Computed values

crystal  case  functional  remark  result
initially bare Si(100), with buckled dimers (p(2×2)), then modified (added H: 8.5 per nm²)  recoil ejection of SiH2 from the surface, kick along the outward normal to the group SiH2 as a whole, which has 2 Si-Si bonds to the surface and whose Si lies 1.28 Å below the highest atom, 1.18 nm² cell at 0 K  HSE06 on r²SCAN geometries  the same calculation in r2SCAN missed its lab check on differences between elements' cohesive energies  frozen-atom removal energy (to take neutral SiH2 far away with every atom frozen) 5.05 eV
m-HfO2(001), bare and reconstructed, then with O replaced by 2 Cl at 2.8 per nm²  recoil ejection of HfCl from the surface, Hf at z_top − 3.39 Å (z_top = highest atom), HfCl kicked as one unit along the outward normal with its shared ligands, bonded to the surface via 4 Hf-O, 1 Hf-Cl and 1 Cl-Hf, A = 1.06 nm², T = 0 K  HSE06 on r²SCAN geometries  not checked against measurements  frozen-atom removal energy (to take neutral HfCl far away with every atom frozen) 20.94 eV
β-Si3N4(0001) with 6.0 NH2 and 6.0 NH per nm², then modified (NH2 replaced by Cl: 0.7 per nm²)  recoil ejection of SiCl from the surface, T = 0 K, supercell area 1.50 nm², outward normal recoil of the whole SiCl species, with its Si atom 2.30 Å deeper than the topmost atom and 3 Si–N bonds to the surface  HSE06 on r²SCAN geometries  not checked against measurements  frozen-atom removal energy (to take neutral SiCl far away with every atom frozen) 12.93 eV
(100) face of Si0.5Ge0.5, 2×1 reconstructed and covered with one hydrogen per dimer atom, after gaining 1.6 HCl units per square nanometer  recoil ejection of H from the surface, PKA: H with 1 H–Ge bond to the surface, depth from topmost atom: 0.49 Å, direction: outward normal, cell: 1.22 nm², temperature: 0 K  RPBE on r²SCAN geometries  not checked against measurements  frozen-atom removal energy (to take neutral H far away with every atom frozen) 2.95 eV